Simulation summary

Calculations on Al2Ga4As3I3 (space group Cm) with rVV10 (remark: doubtful: the cell and its end members may not have kept one structure) yield a mixing enthalpy with respect to Cm Ga<sub>2</sub>AsI and Cm Al<sub>2</sub>AsI of -2.820 meV/atom.